GeVO4 (I41md) by PBE => formation energy from the elements -1.94 eV per atom
Cu3Si2O7 (P-3m1) by r2SCAN+D4 => formation energy from the elements -1.74 eV per atom
Mn₂VS₃ (P6₃/mcm, hexagonal) by r2SCAN => formation energy from the elements -1.15 eV per atom
Na₂LiGaP₂ (P4̄m2, tetragonal) by HSEsol => formation energy from the elements -0.59 eV per atom
CaThH6 (R-3m) by r2SCAN => formation energy from the elements -0.60 eV per atom
Fe₂CoPd (R3̄m, rhombohedral) by r2SCAN => formation energy from the elements 0.04 eV per atom
LiThON (P3m1, trigonal) by r2SCAN => formation energy from the elements -2.22 eV per atom
RbLa₂FeTe₅ (I4/mcm, tetragonal) by PBE => formation energy from the elements -1.03 eV per atom
K₂LaNpO₆ (I4/m, tetragonal) by HSE06 => formation energy from the elements -2.63 eV per atom
Ta₄VAs₄P (P6₃/mmc, hexagonal) by r2SCAN => formation energy from the elements -0.71 eV per atom
Cs₂NaTiF₆ (Fm3̄m, cubic) by r2SCAN => formation energy from the elements -3.35 eV per atom
Ag₂WS₄ (I4̄2m, tetragonal) by r2SCANh => formation energy from the elements -0.39 eV per atom
HoIr₂B₂ (Fddd, orthorhombic) by PBE => formation energy from the elements -0.73 eV per atom
ScHfWReC₄ (P3m1, trigonal) by r2SCAN => formation energy from the elements -0.48 eV per atom
Li₂V₂O₅(SO₄) (Cc, monoclinic), nonmagnetic calculation by r2SCAN+U => formation energy from the elements -2.14 eV per atom
KCuV₂O₆ (C2/c, monoclinic) by r2SCAN => formation energy from the elements -2.23 eV per atom
Fe₇Be₂ (R3̄, rhombohedral) by r2SCAN => formation energy from the elements 0.01 eV per atom
RuB (I41md) by r2SCAN => formation energy from the elements -0.28 eV per atom
PbGe2O6 (C2/m) by r2SCAN => formation energy from the elements -1.50 eV per atom
K3Na2Lu7O13 (Pmn21) by r2SCANh => formation energy from the elements -3.18 eV per atom
CuS₆ (C2, monoclinic) by PBE => formation energy from the elements 0.02 eV per atom
Sc₄Os₇As₆ (Im3̄m, cubic) by r2SCAN => formation energy from the elements -0.61 eV per atom
Rb₂CO₃ (P6₃/mcm, hexagonal) by PBE => formation energy from the elements -1.67 eV per atom [measured: Rb2CO3 (P21/c): formation enthalpy = -1136 kJ/mol (298 K)]
La₃Os₂N₆ (I4/mmm, tetragonal) by r2SCAN => formation energy from the elements -0.89 eV per atom